Simulation summary

crystal	space group	system	method	remark	result
NbSiC2	R3m	-	LAK	-	mean density of states in a window of roughly ±0.4 eV centred on EF 0.373 states/eV per atom
SiGe5C2	P-42m	In_Ge (next to 4 Ge), 1 of 20 replaced	r2SCAN	-	mean density of states in a window of roughly ±0.4 eV centred on EF 0.179 states/eV per atom
NbPt2Al3	Pmc21	Pd_Pt (9-fold site), Pd doping level: 25%	PBE	-	mean density of states in a window of roughly ±0.4 eV centred on EF 0.463 states/eV per atom
ZrTaW2Si8	C222	-	PBEsol	-	mean density of states in a window of roughly ±0.4 eV centred on EF 0.340 states/eV per atom; modulus of rigidity (Hill average) 112.8 GPa; E_VRH 280.9 GPa; highest phonon frequency at q = 0 for the cell used in the calculation 440.5 cm⁻¹; energy of mixing ΔE_mix (reference states: ZrWSi4 and TaWSi4, both in space group F222) 1.529 meV/atom
ZrN	P63/mmc	neutral H_i, (0001)-oriented, in-plane biaxial strain of +0.8%, supercell size 36 atoms	PBEsol	-	mean density of states in a window of roughly ±0.4 eV centred on EF 0.245 states/eV per atom
HfZrCN	R3m	Pb_Zr, Pb doping level: 6.25%	PBEsol	-	mean density of states in a window of roughly ±0.4 eV centred on EF 0.182 states/eV per atom
PtAs	P63/mmc	(11-20) surface, slab thickness = 3.9 Å	PBE	doubtful	mean density of states in a window of roughly ±0.4 eV centred on EF 0.363 states/eV per atom
Mo3VS8	Pmm2	Re_Mo (site 1 of 3), 1 of 6 replaced	r2SCAN+D3(BJ)-ATM+SOC	-	mean density of states in a window of roughly ±0.4 eV centred on EF 0.272 states/eV per atom
NbMoW2Se8	Pmm2	-	r2SCAN+D3(BJ)	-	mean density of states in a window of roughly ±0.4 eV centred on EF 0.235 states/eV per atom; energy of mixing ΔE_mix (reference states: NbMo3Se8 and NbW3Se8, both in space group Pmm2) -1.684 meV/atom
AgCuAu2Sn2	Cmcm	-	LDA	-	mean density of states in a window of roughly ±0.4 eV centred on EF 0.343 states/eV per atom
In3AlSb3P	Pmm2	-	PBE	-	mean density of states in a window of roughly ±0.4 eV centred on EF 0.045 states/eV per atom; energy of mixing ΔE_mix (reference states: In3AlP4 and In3AlSb4, both in space group Pmm2) 33.40 meV/atom
MgAl2	Cmmm	neutral Al vacancy (site 2 of 3), 36-atom cell	PBEsol	-	mean density of states in a window of roughly ±0.4 eV centred on EF 0.415 states/eV per atom